Calculated properties

[OFR2] orthorhombic Ti₂RuFe₂IrZnGa in I2₁2₁2₁ (remark: doubtful: it includes the strain energy of another functional's geometry): formation energy = -0.4 eV per atom
[vdW-DF-cx] monoclinic Ga₃PAs₂ in C2, (100) surface, 11.8 Å film: calculated direct band gap = 1.014 eV
[r²SCAN] cubic YbCu₄Cd in F4̄3m, neutral antisite Cu on the Cd sublattice, 24-atom cell: mean outward NN displacement Δr around the defect = -0.029 Å, largest displacement of a host atom = 0.066 Å
[AM05] orthorhombic Hg₂Zn₃S₂Te₃ in Imm2, (010) surface, 6.4 Å film (remark: doubtful: it includes the strain energy of another functional's geometry): surface energy per unit area = 0.3 J m⁻²
[HSE] trigonal Ir₃Rh₅Co₈ in P3m1, Cu on the Co site (site 8 of 8), 12.5% Cu (remark: doubtful: the cell isn't fully relaxed): DOS within ~0.4 eV of E_F = 0.530 states/eV per atom, degree of spin polarisation around E_F = -17.83 %, net magnetic moment of the simulation cell (spin only) = 17.46 μB, maximum local spin moment = 2.366 μB
[vdW-DF2] orthorhombic Ba₄ZnO in Cmcm, (001) surface, 10.7 Å film: DOS within ~0.2 eV of E_F = 0.807 states/eV per atom
[r²SCAN] chalcopyrite CdGeAs₂: atomic volume = 25 A^3/atom
[HSE06+D3(BJ)] monoclinic Hf₂ZrTaS₈ in C2/m, neutral antisite Zr on the Hf sublattice, 36-atom cell: DOS within ~0.4 eV of E_F = 0.272 states/eV per atom
[HSE] A15 V₃Ir, Ni on the Ir site, 1 in 8: ΔE_sub = 2.2 eV
[r²SCAN] rhombohedral CsYbCl₃ in R3̄m: lattice constant a = 7.652 Å, c-axis lattice parameter = 9.362 Å
[GGA-PBEsol] trigonal Mg₂Pd₃Sb in P3̄m1, (112̄0) surface, 6.8 Å film: surface energy per unit area = 1.0 J m⁻²
[BEEF-vdW] monoclinic BaSrRu₂Ir₂O₁₂ in C2: DOS within ~0.4 eV of E_F = 0.461 states/eV per atom, degree of spin polarisation around E_F = 19.33 %, maximum local spin moment = 1.122 μB
[r²SCAN+SOC] tetragonal Nb₈Au in I4/mmm, (110) surface, 6.8 Å film: vacuum work function = 4.5 eV
[PBEsol+D3(BJ)] Ba2Zn in I4/mcm: DOS within ~0.2 eV of E_F = 1.134 states/eV per atom
[HSE] monoclinic InGaSSe in P2/m, (100) surface, 9.4 Å film: vacuum work function = 4.7 eV
[GGA-PBEsol] cotunnite-type MnF₂ in Pnma, (001) surface, 10.3 Å film (remark: not the ground state; doubtful: the cells may differ in a second way, such as a distortion that only some of them made, so their differences needn't come from the stated change): electron affinity (EA) = 3.8 eV
[HSE] orthorhombic HfTi₂GeO₈ in Pmm2, Bi on the Ge site, 1 in 4 (remark: doubtful: it includes the strain energy of another functional's geometry): ΔE_sub = 3.5 eV
[MS0] monoclinic MgSe₂ in C2/m, (010) surface, 8.9 Å film: electron affinity (EA) = 4.5 eV
[HSEsol] monoclinic Pt₃S₂Se₂Te₂ in Cm, neutral Te-site vacancy (site 2 of 2), 36-atom cell: DOS within ~0.4 eV of E_F = 0.204 states/eV per atom
[HSE] tetragonal W₄Cr₅ in I4/mmm: calculated E_gap = 0.0 eV
[vdW-DF3-opt1] D022 TiAl3 in I4/mmm, Bi substituting for Al (site 2 of 2), 1 in 27: DOS within ~0.4 eV of E_F = 0.406 states/eV per atom
[HSE] ilmenite-type MgSiO₃, Sb on the Mg site, 1 in 14: lattice constant a = 4.760 Å, c-axis lattice parameter = 13.74 Å, avg. dopant–NN distance (6 neighbors) = 2.437 Å, atomic volume change ΔΩ/Ω_0 = 2.860 %
[HSE] Ca4La in R-3m (remark: doubtful: it includes the strain energy of another functional's geometry): formation energy = 0.0 eV per atom
[GGA-PBEsol] monoclinic Ag₂HgSnS₃Te in Cm, neutral Te-site vacancy, 32-atom cell: calculated electronic gap between occupied and empty levels = 0.000 eV